Computed values

## B₂BaO₄ (C2/c)
r²SCAN+rVV10 results
net spin moment: 0.0 μB/atom

## MnTiF6 (Fm-3m)
r2SCAN meta-GGA results
net spin moment: 0.0 μB/atom

## Br₃InK (P3̄)
r2SCAN meta-GGA results
net spin moment: 0.0 μB/atom

## AuSe₃Tl (C2/c)
vdW-DF3-opt2 results
net spin moment: 0.0 μB/atom

## EuAu2P2 (I4/mmm)
r2SCAN meta-GGA results
net spin moment: 0.0 μB/atom

## Au₂NiZn (P4/mmm)
r2SCAN meta-GGA results
net spin moment: 0.0 μB/atom

## K₅NaS₃ (Amm2)
HSEsol results
net spin moment: 0.0 μB/atom

## AgBiI₆Rb₂ (P3̄m1)
r²SCAN+rVV10 results
net spin moment: 0.0 μB/atom

## MnO₆SnSr₂ (R3̄)
r2SCAN meta-GGA results
net spin moment: 0.0 μB/atom

## Co₄IrMnTa₂ (P4/mmm)
DFT (PBE) results
net spin moment: 0.0 μB/atom

## K2FeP2 (Ibam)
r2SCAN meta-GGA results
net spin moment: 0.0 μB/atom

## wolframite-type ScTaO4 (P2/c)
DFT (PBE) results
net spin moment: 0.0 μB/atom